First-principles data

Within PBE0, a neutral O vacancy (site 1 of 2) in In2O3 (Pbcn) (40-atom cell) is found to have a calculated width of the largest electronic gap close to EF of 2.331 eV and a calculated HOMO-LUMO gap of 2.331 eV. In experiments on undoped In2O3 (cubic bixbyite, Ia-3), the band gap is 2.9 eV (indirect).

Within HSE06, a neutral phosphorus-site vacancy in ordered AlP0.5As0.5 (No. 115) (64-atom cell) (remark: doubtful: the k-mesh, or the interpolation on it, may be too coarse) is found to have a calculated width of the largest electronic gap close to EF of 1.636 eV, a calculated HOMO-LUMO gap of 0.000 eV and a max. atomic spin moment ms of 0.005 μB.

A sheet of GeBiSbTe4 (R3m) (1 layer) was studied in rVV10 (remark: doubtful), where its electron affinity (EA) equals 4.28 eV.

The (010) surface of SnSiO4 (Cmmm) (6.4 Å film) was studied in HSE06@PBE, where its IP equals 8.87 eV.

a Mn3 Sn1(0001) slab (No. 194) (6.4 Å film) was studied in PBE (remark: doubtful: it includes the strain energy of another functional's geometry), where its surface energy γ equals 1.58 J/m².

Within vdW-DF, As2 In6 N1 P1 Sb2 (No. 8) is found to have a cell volume per atom of 30.2 Å³ per atom.

A neutral iridium-site vacancy in Ir1 O4 Ti1 (No. 113) (24-atom cell) was studied in r2SCAN, where its average outward displacement of the defect's nearest neighbors equals 0.113 Å and its maximum host-atom displacement equals 0.194 Å.

osbornite (TiN) was studied in WC, where its average DOS within approximately ±0.2 eV of the Fermi level equals 0.404 states/eV per atom and its average band velocity magnitude at EF equals 7.306 10⁵ m/s.

Within r2SCAN, Pb substituting for Co in NiCo2S4 (I41/amd) (1 in 8) is found to have a substitutional energy of 2.48 eV.

Within LAK, the (100) surface of Al3PSb2 (Imm2) (4.2 Å film) is found to have a calculated electronic band gap of 1.99 eV.

Within PBE+D3(BJ), TaSe2 (C2/m) is found to have a lattice constant a of 13.47 Å, a cell parameter along the b axis of 3.428 Å, a lattice constant c of 8.625 Å, a volumetric mass density of 8.982 g/cm³, an average nearest-neighbour interatomic distance of 2.556 Å and a conventional-cell β of 109.3 deg. Experimentally, TaSe2 (α) has a density of 8.6 g/cm³.

Within PBE, an Ir1 Ru1(10-11) slab (No. 166) (9.4 Å film) is found to have a work function of 5.09 eV.

Within PBE+D3(BJ), an isolated sheet of S2 V1 (No. 164) (2 layers) is found to have an average nearest-neighbour interatomic distance of 2.332 Å, a height difference Δz between the highest and lowest atoms of 8.604 Å and an average spacing between neighboring layers of 5.643 Å.

Within LDA, the (100) surface of Sc2Ni2Sn (P4/mbm) (10.5 Å film) is found to have an average DOS within approximately ±0.2 eV of the Fermi level of 0.574 states/eV per atom.

an Al1 As3 Ga1 In1(11-20) slab (No. 156) (6.2 Å film) was studied in PBE+D3(BJ), where its IP equals 5.08 eV.

Within PBEsol, ordered Sn0.25Si0.25Ge0.5 (No. 8) is found to have a bulk modulus B0 of 58 GPa.